Simulation summary

Task: estimate the r2SCAN meta-GGA result for rhombohedral PaCmO4 [R-3m, No. 166].
Answer: valence-band separation E_v1 − E_v2 within the VBM spin channel 0.07 eV